Computed values

Compound & Symmetry & Method & Shortest distance from Ta to its first shell of neighbours [Å] & Longest distance from Ta to its first shell of neighbours [Å] \\
\hline
NbTaO5 & P2/m & GGA-PBEsol & 1.920 & 2.071 \\